First-principles data

4H-SiC (space group P6_3mc, No. 186), Zn-on-C substitution, 4H, C(h) site, neutral charge state, 2 unpaired electrons, defect concentration 1×10²⁰ cm⁻³, directionally averaged
functional: PBEsol (partly with r2SCAN force constants) + T-matrix and Boltzmann transport
remark: the same calculation in r2SCAN missed its lab check; leaves out scattering by the defect's spin or reorientation; may not be converged in the phonon mesh; from a small supercell, whose images affect the defect strongly; sensitive to a small gap between the defect's levels
phonon thermal conductivity degradation (T = 300 K): 72 %
increase in thermal resistivity at room temperature: 6.2 m K/kW